First-principles data

r²SCAN predicts that ordered AlP₀.₇₅Sb₀.₂₅ in Amm2 (-1.2% uniaxial deformation along [100]) has a lowest optical phonon at the zone centre (negative if imaginary) of 67.46 cm⁻¹, a mean lattice thermal conductivity at 300 K of 38.03 W/(m K) and a mean lattice thermal conductivity at 300 K with a single isotope of each element of 38.65 W/(m K).

r²SCAN gives ZrCrAu₈ in P4/m a volume of 17.5 Å³ per atom.

r²SCAN gives Co2Ir in P-6m2 (remark: not the ground state; doubtful) a volume of 12.3 Å³ per atom.

PBEsol gives Ta2V2CN in Imm2 a bulk modulus of 224 GPa.

LDA gives wurtzite MgSe in P6₃mc (under biaxial strain of -1.2% in the (10-10) plane) an energy relative to the unstrained cell of 1.466 meV/atom and a mean in-plane stress, positive in tension of -0.751 GPa.

PBEsol gives spinel CdIn₂O₄ (under biaxial strain of +2% in the (110) plane) (remark: doubtful) a static dielectric constant of 11.9.

LDA gives Ga3AlN2As2 in Fmm2 a formation energy of -0.37 eV per atom.

HISS predicts that WO₃ in P-42₁m (under biaxial strain of -2.25% in the (100) plane) has a lowest optical phonon at the zone centre (negative if imaginary) of 56.30 cm⁻¹.

PET-OMat-S (machine-learned potential) predicts that Sr₂MnO₂Cl₂ in I4/mmm (+1.6% uniaxial deformation along [001]) has a volume of 19.6 Å³ per atom.

HSE06 gives Hf₂Ge in I4/mcm ([001]–[110] shear strain: +1.5%) (remark: without LO-TO splitting) a highest zone-center phonon frequency of 252 cm⁻¹.

OFR2 gives RuZn₂Ge in P6₃/mmc a formation energy of -0.10 eV per atom.

r²SCAN+D3(BJ) predicts that Y₂AsPSe₈ in C2 (remark: doubtful) has a mean electronic relative permittivity of 9.163 and a long-wavelength refractive index (mean over directions) of 3.027.

DSH gives Cs₅AgCl₄ in I4/mmm (same cell size and shape as Cs₅AgBr₄) a calculated band gap of 2.87 eV.

HSE06 predicts that AgNi₃AuSn in R3m has a density of states within about 0.4 eV of the Fermi level of 0.557 states/eV per atom and a highest zone-centre vibration of the computed cell of 306.3 cm⁻¹.

LDA gives CaY₂SnN in P4/mmm a lowest optical phonon at the zone centre (negative if imaginary) of 116.3 cm⁻¹.

HSE12 predicts that ZnAu2Sn in Pm has a calculated band gap of 0.00 eV.